1. bare monoclinic ZrO2(-111), Cl atom (bonded to 2 Zr of the surface) of reacted SiH3Cl (split into SiH3 (on O) and Cl (on Zr)), coverage 0.75 per nm²: PBEsol ΔSCF on r2SCAN+rVV10 geometries (remark: its lab check passed, but had no case like this; other products may be lower) Cl 2p3/2 binding energy (referenced to the vacuum level of the adsorbate-free surface, calibrated to one measured line) 203.30 eV
2. α-cristobalite SiO2(101) surface with 4.9 single silanol groups per nm², Cl atom (in a molecule with no bond to the surface; bonded to Hf; one of 2 alike) of intact adsorbed HfCp2Cl2, surface coverage 0.61 nm⁻²: HSE06 ΔSCF on r2SCAN+rVV10 geometries (remark: its lab check passed, but had no case like this) Cl 2p3/2 binding energy (referenced to the vacuum level of the adsorbate-free surface, calibrated to one measured line) 204.25 eV
3. bare monoclinic-phase HfO2 (-111) substrate, Cl atom (bonded to Ta, and to Hf of the surface; one of 2 alike) of intact adsorbed TaCl5, surface coverage 0.76 nm⁻²: r2SCAN ΔSCF on r2SCAN+rVV10 geometries (remark: its lab check passed, but had no case like this) Cl 2p3/2 binding energy (referenced to the vacuum level of the adsorbate-free surface, calibrated to one measured line) 203.98 eV
4. pristine tungsten (110) substrate, Cl atom (bonded to Si) of intact adsorbed Si(nPr)Cl3, surface coverage 0.88 nm⁻²: r2SCAN ΔSCF on r2SCAN+rVV10 geometries (remark: its lab check passed, but had no case like this; at best metastable, as a reacted form is lower; a charge-transfer final state, so the main line may lie higher) Cl 2p3/2 binding energy (referenced to the Fermi level, calibrated to one measured line) 200.72 eV